At the PBEsol level, Zn2Al2InMnS8 (space group No. 12) shows a formation energy of -0.8 eV atom⁻¹. At the PET-MAD-S 1.6+D3(BJ) (machine-learned potential) level, a sheet of SrBiSe2F (space group P4/nmm) (1 layer) shows a formation energy of -1.9 eV atom⁻¹. According to rev-vdW-DF2, ZrSnPtSeS5 (space group No. 8) has a formation energy of -0.8 eV atom⁻¹. According to r2SCAN, Hf4Ta4MnRu7 (space group No. 215) has a formation energy of -0.5 eV atom⁻¹. At the HSE06 level, Ti4AuAsN2 (space group No. 187) (remark: doubtful: it includes the strain energy of another functional's geometry) shows a formation energy of -1.3 eV atom⁻¹. According to LDA, Sr4NiO6 (space group R-3c) (remark: doubtful: it includes the strain energy of another functional's geometry) has a formation energy of -2.6 eV atom⁻¹. According to LDA, ZrNbSb (space group No. 62) (remark: doubtful: it includes the strain energy of another functional's geometry) has a formation energy of -0.6 eV atom⁻¹. At the r²SCAN+rVV10 level, a 2D slab of Bi2Te3 (space group No. 62) (1L nanosheet) (remark: doubtful: it includes the strain energy of another functional's geometry) shows a formation energy of -0.1 eV atom⁻¹. At the optB88-vdW level, VNbO4 (space group No. 35) (remark: doubtful: it includes the strain energy of another functional's geometry) shows a formation energy of -2.8 eV atom⁻¹. According to HSE06, Rh3CoGa4 (space group No. 123) (remark: doubtful: it includes the strain energy of another functional's geometry) has a formation energy of -0.8 eV atom⁻¹. According to PBEsol, WPt2Ni (space group No. 139) has a formation energy of -0.3 eV atom⁻¹. According to MACE-MPA-0+D3(BJ) (machine-learned potential), Hg2SO4 (space group No. 13) has a formation energy of -1.2 eV atom⁻¹. As measured, it has a formation enthalpy of -743.1 kJ/mol (monoclinic, 298 K). At the r2SCAN level, Sc2InSe (space group No. 194) shows a formation energy of -1.2 eV atom⁻¹. At the PET-OMAD-S (machine-learned potential) level, Cs2CaSe2 (space group No. 72) shows a formation energy of -1.4 eV atom⁻¹. According to r2SCAN, LiBaAlF6 (space group P312) has a formation energy of -3.9 eV atom⁻¹. At the HSE06 level, TiPtS4 (space group No. 109) (remark: doubtful: it includes the strain energy of another functional's geometry) shows a formation energy of -0.7 eV atom⁻¹. According to MACE-MPA-0+D3(BJ) (machine-learned potential), AgTaO3 (space group P4/mbm) has a formation energy of -2.2 eV atom⁻¹. According to HSE06, Ba6Mg2In (space group No. 69) (remark: doubtful: it includes the strain energy of another functional's geometry) has a formation energy of -0.2 eV atom⁻¹. According to SevenNet-0 (machine-learned potential), MnFe4PdNi4 (space group P4mm) has a formation energy of 0.0 eV atom⁻¹. According to PBEsol, Mg3La3Pd2In (space group P-62m) has a formation energy of -0.5 eV atom⁻¹. According to r²SCAN+SOC, LaPtGe2 (space group Cmcm) (remark: doubtful: it includes the strain energy of another functional's geometry) has a formation energy of -1.0 eV atom⁻¹. At the LDA level, Pt3S3TeSe2 (space group No. 8) (remark: doubtful: it includes the strain energy of another functional's geometry) shows a formation energy of -0.4 eV atom⁻¹. According to HSE06, RhNi4 (space group No. 87) (remark: doubtful: it includes the strain energy of another functional's geometry) has a formation energy of -0.1 eV atom⁻¹. At the PBEsol+D3(BJ) level, Au3In3S3Te2Se (space group No. 8) (remark: doubtful: it includes the strain energy of another functional's geometry) shows a formation energy of -0.1 eV atom⁻¹. At the MACE-MPA-0+D3(BJ) (machine-learned potential) level, 4H-GaSe shows a formation energy of -0.6 eV atom⁻¹. In the lab, GaSe (phase not stated) shows a formation enthalpy of -146.4 kJ/mol (298 K). According to r²SCAN+D3(BJ), HfBiTe (space group R-3m) has a formation energy of -0.5 eV atom⁻¹. At the r2SCAN level, BaSrZnBi2 (space group No. 36) shows a formation energy of -0.9 eV atom⁻¹. At the rev-vdW-DF2 level, Sn2TiTe3Se3 (space group No. 1) shows a formation energy of -0.4 eV atom⁻¹. According to r²SCAN+rVV10, a 2D slab of ordered GeSe0.5Te0.5 (space group No. 26) (1L nanosheet) has a formation energy of 0.0 eV atom⁻¹. At the r2SCAN level, YSc3Si6Ge6 (space group No. 8) shows a formation energy of -0.4 eV atom⁻¹. At the r2SCAN level, ScBiSe3 (space group P21/m) shows a formation energy of -1.2 eV atom⁻¹. At the PET-MAD-S 1.6 (machine-learned potential) level, ZnCd4S5 (space group I-4) shows a formation energy of -0.9 eV atom⁻¹.